Calculated properties

Pca2₁ Hf0.5Zr0.5O2 with 3.12% Be on cation sites, compensated by vacancies on 1.56% of O sites, in-plane cell vectors of the polar phase's (001) plane scaled by -2% biaxial strain, own orientation of lowest energy, one special quasi-random Zr16Hf15BeO63 cell; DFT (PBEsol) (remark: not checked against measurements); relative energy with respect to the ferroelectric Pca2_1 film -23.7 meV per formula unit
Ho-doped tetragonal (P42/nmc) ZrO2 with Ho on 18.8% of cation sites and compensating vacancies on 4.69% of O sites, σ = 0, single SQS configuration, Zr26Ho6O61; hybrid DFT (HSE06) (remark: not checked against measurements; the tetragonal cell is distorted, and is tetragonal only on average; nearer to cubic than to tetragonal; 4f levels left out); calculated band-gap energy (counting any defect levels) 5.43 eV
CuCl(110) surface, reaction Cu* + Cl* + NH3(g) → Cu vacancy + CuCl(NH3)(g) at a top Cu atom (originally bonded to 3 Cl), surface unit cell of 1.60 nm²; rev-vdW-DF2//r2SCAN+rVV10 (remark: not checked against measurements; the whole slab distorted, so it may not be the real surface); ΔE_rxn per atom removed (overall reaction) 0.65 eV
Ir(CH2CHCH2)(CO)3/H2O2 thermal ALD process for Ir on Ir(111), doses: 10 Pa for 2 s then 100 Pa for 10 s, with 5 s purges; a mean-field microkinetic model on r2SCAN+rVV10//rev-vdW-DF2 (worse than guessing on published processes) (remark: this model missed its lab check; the model has no sink for the precursor's carbon, so any that stays limits growth; near this end, growth that counts as self-limited may still rise with the dose); ALD window lower temperature limit, 50–400 °C scan 250 °C
InGaZnO4 (amorphous, quench rate = 270 K/ps), In atom (neighbours O at 2.11, 2.16, 2.21 and 2.23 Å; nearest metal Zn at 2.86 Å; 3.44 Å from the defect) with the most spin in its sphere at an O vacancy holding one H (charge 0; as H on metal; the missing O was bonded to 1 In and 2 Ga; nearest metals Ga at 1.7 Å, Ga at 1.7 Å, Zn at 2.9 Å, In at 3.4 Å and Zn at 3.5 Å); HSE06 on r2SCAN geometries (remark: not checked against measurements; a learned potential made the glass; this method's Ga and In couplings were 30 to 70% too small in two measured radicals; the isotropic part lacks core polarization; this form is never the stable one in HSE06); ¹¹⁵In isotropic hyperfine coupling constant 4028 MHz; A_min(¹¹⁵In) (hyperfine principal value of smallest magnitude) 3941 MHz; intermediate-magnitude principal value of the ¹¹⁵In hyperfine tensor 3944 MHz; principal hyperfine parameter A_ii of ¹¹⁵In (largest in magnitude) 4200 MHz
an antiparallel bilayer of CdI2-type ZnBr2 on ZrS2 midway between AbC AcB and AbC BaC stacking, sites lettered from the bottom, anions in capitals, strained to a common lattice; HSE06-D3(BJ) on r2SCAN+rVV10 geometries (remark: not checked against measurements); change in electrostatic potential from the bottom vacuum to the top vacuum 60.3 mV
HF-mediated oxidation of the Ge-H linkage of cluster Ge(GeH3)3-H (Ge model) by H2O2 in H2O, one-step oxidation mechanism, with 3 additional explicit waters, etchant as a preformed complex at 1 M; ωB97M-V/C-PCM//B3LYP-D4 (remark: this method missed its lab check; B3LYP-D4 and ωB97M-V disagree, so the saddle may be misplaced; probably too high, as this functional overestimates saddles with a long O-O bond; ωB97M-V's barriers for Ge and SiGe are far above those from measured etch rates); activation free energy at 25 °C (largest rise from the reactants or any earlier minimum) 155.9 kJ/mol; common logarithm of the transition-state theory (TST) rate per bond per second with 1 molar pre-associated etchant at 25 °C -14.5
aluminium nitride, substitutional K on the Al site (K_Al), charge -1, spin 1/2, about Cs symmetry, nucleus: N with 4 Al at 1.86 to 1.90 Å, 2.73 Å from the atom with the most spin, mean of 2 alike; DD-PBE0 on HSE06 geometries; ¹⁴N isotropic hyperfine coupling constant 4.62 MHz; axial part b of the ¹⁴N hyperfine interaction (A∥ = a_iso + 2b) 2.66 MHz; ¹⁴N quadrupole coupling constant e²qQ/h -0.23 MHz; spin-up minus spin-down electron count in the atom's Voronoi cell 0.045 electrons